Formula; Space group; System; Theory; Remark; Result
zinc-blende Si0.5Ge0.5; -; gallium atom occupying a silicon lattice site complexed with a silicon vacancy, an ordered alloy, charge 0, spin 1/2, about C1 symmetry, nucleus: Ge with 3 Si at 2.42 to 2.51 Å, 3.71 Å from the atom with the most spin; DD-PBE0 on HSE06 geometries; -; integrated spin magnetization in the atom's Voronoi volume 0.035 electrons
Si-I; -; gold at a substitutional site complexed with a manganese interstitial defect, charge -1, spin 5/2, about C3v symmetry, nucleus: Si with 3 Si at 2.32 Å and 1 Au at 2.33 Å, 4.84 Å from the atom with the most spin; PBEsol on HSE06 geometries; "not a gapped ground state in this method; sensitive to the k-mesh"; integrated spin magnetization in the atom's Voronoi volume 0.009 electrons
zinc-blende GaAs; -; tellurium atom occupying an arsenic lattice site complexed with a gallium vacancy, charge -1, spin 1/2, about Cs symmetry, nucleus: As with 3 Ga at 2.45 Å, with the most spin; r²SCAN on HSE06 geometries; sensitive to the k-mesh; integrated spin magnetization in the atom's Voronoi volume 0.406 electrons
cubic Y2O3; No. 206; antimony atom occupying an yttrium lattice site, charge +1, spin 1/2, on the Y site with 6 O at a mean 2.28 Å, about C3 symmetry, nucleus: Y with 6 O at 2.24 to 2.32 Å, 4.02 Å from the atom with the most spin, mean of 3 alike; HSE06; this charge is never the stable one; "integrated spin magnetization in the atom's Voronoi volume 0.004 electrons; s-projected spin magnetization within the atom's PAW sphere 0.001 electrons; p-projected spin magnetization within the atom's PAW sphere 0.002 electrons; d contribution to the site's PAW-sphere spin magnetisation 0.002 electrons"
HfO2; No. 29; carbon atom occupying an oxygen lattice site complexed with a fluorine atom occupying an oxygen lattice site, charge 0, spin 1/2, on the O site with 3 Hf at a mean 2.10 Å and the O site with 4 Hf at a mean 2.18 Å, about C1 symmetry, nucleus: F with 3 Hf at 2.19 to 2.29 Å and 1 O at 2.44 Å, part of the defect, 2.79 Å from the atom with the most spin; HSE06; "this charge is never the stable one; the electron may be partly the host's own"; integrated spin magnetization in the atom's Voronoi volume 0.001 electrons
beta-Ga2O3; C2/m; Sr on Ga's site, charge 0, spin 1/2, on the Ga site with 6 O at a mean 2.00 Å, about C1 symmetry, nucleus: Ga with 6 O at 1.93 to 2.09 Å, 2.09 Å from the atom with the most spin; PBEsol on HSE06 geometries; a lower, rearranged state exists; integrated spin magnetization in the atom's Voronoi volume -0.002 electrons
diamond-cubic Ge; -; chromium at a substitutional site, at the measured lattice, charge 0, spin 1, about Td symmetry, nucleus: Ge with 4 Ge at 2.45 Å, 6.21 Å from the atom with the most spin, mean of 12 alike; DD-PBE0 on HSE06 geometries; may be spin-contaminated; integrated spin magnetization in the atom's Voronoi volume -0.014 electrons
wurtzite GaN; -; fluorine atom occupying a nitrogen lattice site complexed with a fluorine atom occupying a nitrogen lattice site, charge +1, spin 1/2, about C1 symmetry, nucleus: N with 4 Ga at 1.94 to 1.95 Å, 1.95 Å from the atom with the most spin; r²SCAN on HSE06 geometries; this charge is never the stable one; integrated spin magnetization in the atom's Voronoi volume 0.074 electrons
cubic diamond (C); -; palladium at a substitutional site, charge -1, spin 3/2, about Td symmetry, nucleus: C with 4 C at 1.52 to 1.55 Å, 3.93 Å from the atom with the most spin, mean of 12 alike; r²SCAN on HSE06 geometries; -; integrated spin magnetization in the atom's Voronoi volume 0.031 electrons
4H-SiC; -; silicon-on-carbon antisite complexed with a titanium atom occupying a silicon lattice site, 4H polytype, charge +3, spin 1/2, on the quasi-cubic site of C and the quasi-cubic site of Si, about Cs symmetry, nucleus: Si with 4 C at 1.81 to 1.93 Å, 1 Ti at 2.29 Å and 3 Si at 2.41 to 2.45 Å, part of the defect, 2.29 Å from the atom with the most spin; PBEsol on HSE06 geometries; the ground state is unsure; integrated spin magnetization in the atom's Voronoi volume 0.002 electrons
wurtzite AlN; P63mc; Ca on Al's site next to a vacancy of N, charge +1, spin 1/2, about Cs symmetry, nucleus: Al with 4 N at 1.87 to 1.93 Å, 2.97 Å from the atom with the most spin, mean of 2 alike; PBEsol on HSE06 geometries; -; integrated spin magnetization in the atom's Voronoi volume 0.003 electrons
rutile (TiO2); -; rhodium atom occupying a titanium lattice site, charge 0, spin 1/2, about C2h symmetry, nucleus: Rh with 6 O at 1.95 to 2.00 Å, part of the defect and with the most spin; DD-PBE0 on HSE06 geometries; -; integrated spin magnetization in the atom's Voronoi volume 0.614 electrons